ordered Ba0.5Sr0.5Zn (P4/mmm)
functional: DFT-PBEsol
density of states N(E) averaged over approximately EF ± 0.4 eV: 0.729 states/eV per atom

Ca2VMnO7 (Cm), neutral O vacancy (site 1 of 5), 33-atom cell
functional: DFT (r2SCAN)
computed largest gap near EF: 0.903 eV
computed energy of the lowest unoccupied state relative to the highest occupied state: 0.903 eV